Computed values

With r2SCAN, we obtain for a neutral V$_{Rh}$ center in TlRh$_2$Sc [Fm-3m, cubic] (Rh-rich conditions) a formation energy of 1.1 eV.

Calculations on Pd$_5$GeSb [P6$_3$, hexagonal] with r2SCAN+rVV10 (remark: with most of the surface rearranged) yield a mean specific surface energy of the Wulff polyhedron of 1.53 J/m², a surface area fraction of the dominant form on the equilibrium crystal shape of 22 %, an equilibrium morphology flatness of 1, an elongation of the Wulff shape of 1.01, a sphericity of the Wulff shape of 0.98 and a formation energy of a 5 nm nanoparticle of -0.273 eV/atom.

Calculations on As$_2$Te$_2$S [R-3m, rhombohedral] (start: HSE06) with GW (G0W0 from HSE06) yield a calculated energy gap of 1.0 eV.

Experimentally, BaS (Fm-3m) has a smallest direct gap of 3.94 eV (NaCl structure, 2 K, at X). Calculations on rocksalt barium sulfide with evGW0 from r2SCAN yield a minimum direct band gap (evGW0) of 4.23 eV.

With r2SCAN+rVV10, we obtain for Pd$_2$Te [Pnma, orthorhombic] an atomic volume of 19 Å^3/atom.

With r2SCAN+rVV10, we obtain for Rh$_7$Nb$_3$ [Cmmm, orthorhombic] an incompressibility of 270 GPa.

Calculations on SnBaS$_3$ [Pnma, orthorhombic] with derived from HSE06, and from the study of self-trapping (r2SCAN, with the carrier's self-interaction removed), with any spin-orbit correction yield a calculated bandgap with any SOC correction, minus the depth of the hole polaron level of 1.31 eV.

With r2SCAN, we obtain for a (101)-oriented surface of tetragonal tungsten bronze Ta$_5$Ba$_3$O$_{15}$ a work function Φ of 2.4 eV.